Simulation summary

CsGaSbH (P3m1) was studied in DFT (PBEsol), where its reciprocal of the direction-averaged inverse hole effective mass equals 0.104 m0, its Hill shear modulus equals 17.00 GPa, its VRH Young's modulus equals 42.32 GPa, its elastic stiffness constant C11 equals 67.27 GPa and its elastic stiffness constant C12 equals 19.22 GPa.

Within DFT-LDA, CsKPdC2 (P3m1) is found to have a reciprocal of the direction-averaged inverse hole effective mass of 0.591 m0, a Hill shear modulus of 14.03 GPa, a VRH Young's modulus of 37.65 GPa, an elastic stiffness constant C11 of 36.96 GPa and an elastic stiffness constant C12 of 22.96 GPa.

Li2Al2SSe3 (C2) was studied in mTASK (remark: doubtful), where its reciprocal of the direction-averaged inverse hole effective mass equals 0.820 m0.

Within r2SCAN meta-GGA, Sr2ZrO3F2 (P4/nmm) is found to have a reciprocal of the direction-averaged inverse hole effective mass of 1.597 m0.

Li2Ga2Se3S (No. 5) was studied in HISS+SOC, where its reciprocal of the direction-averaged inverse hole effective mass equals 0.487 m0, its Hill shear modulus equals 22.23 GPa, its VRH Young's modulus equals 57.15 GPa, its maximum phonon frequency at Γ (simulation cell) equals 369.8 cm⁻¹, its mixing energy relative to LiGaS2 and LiGaSe2 in the I-42d structure equals 3.504 meV atom⁻¹ and its Voigt-Reuss-Hill Poisson ratio ν_VRH equals 0.285.

Within AM05, BaSnSeO6 (No. 149) (remark: doubtful) is found to have a reciprocal of the direction-averaged inverse hole effective mass of 6.281 m0.

Within r2SCAN meta-GGA, KNaTl2Cl4 (No. 10) is found to have a reciprocal of the direction-averaged inverse hole effective mass of 1.104 m0.

CsRb3As4H4 (No. 1) was studied in r2SCAN+D4, where its reciprocal of the direction-averaged inverse hole effective mass equals 0.535 m0 and its mixing energy relative to CsAsH and RbAsH in the C2/m structure equals 4.383 meV atom⁻¹.